At the r2SCAN level, Al4 Ba1 Pd1 [Pmma] shows a nearest neighbours (Pd–Al) of 2.39 Å and a nearest neighbours (Ba–Pd) of 3.40 Å.
At the r2SCAN level, B3 Cl1 O9 Sr5 [C222_1] shows a nearest neighbours (B–O) of 1.37 Å, a nearest neighbours (Sr–O) of 2.41 Å and a nearest neighbours (Sr–Cl) of 2.89 Å.
At the r2SCAN level, Al1 Au1 Cu2 [Pmmn] shows a nearest neighbours (Cu–Cu) of 2.57 Å, a nearest neighbours (Cu–Al) of 2.61 Å and a nearest neighbours (Au–Al) of 2.65 Å.
At the r2SCAN level, Ba8 In6 O17 [C2/m] shows a nearest neighbours (In–O) of 2.04 Å and a nearest neighbours (Ba–O) of 2.61 Å.
At the r2SCAN level, Zr2Cu4As5 [I4/mmm] shows a nearest neighbours (Cu–As) of 2.45 Å, a nearest neighbours (As–As) of 2.69 Å and a nearest neighbours (Zr–As) of 2.83 Å.
According to r2SCAN+U, Ca1 Mn5 O24 Sr7 Ti3 [Cm] has a nearest neighbours (Mn–O) of 1.87 Å, a nearest neighbours (Ti–O) of 1.91 Å, a nearest neighbours (Ca–O) of 2.51 Å and a nearest neighbours (Sr–O) of 2.57 Å.
At the r2SCAN level, Sr1 Y2 Zn6 [P6/mmm] shows a nearest neighbours (Zn–Zn) of 2.50 Å, a nearest neighbours (Y–Zn) of 3.15 Å and a nearest neighbours (Sr–Zn) of 3.21 Å.
According to r2SCAN+rVV10, Au1 Ge1 Se3 [C2/m] has a nearest neighbours (Ge–Se) of 2.39 Å and a nearest neighbours (Au–Se) of 2.55 Å.